Calculated properties

Calculations on Na₃RaAs₂ (Immm, orthorhombic) with r2SCAN + spin-orbit coupling yield a valence-band spin-splitting energy of 0.00 meV, a VB spin-splitting coefficient α of 0.00 eV Å, a magnitude of the conduction-band spin splitting of 0.00 meV and a spin-splitting coefficient αCB of 0.00 eV Å. With r2SCAN+U+rVV10, we obtain for RbInVBr₆ (P3̄1c, trigonal) an average Bader volume per Rb atom of 29.3 Å^3, an average Bader volume per In atom of 15.3 Å^3, an average Bader volume per V atom of 12.2 Å^3 and an average Bader volume per Br atom of 38.3 Å^3.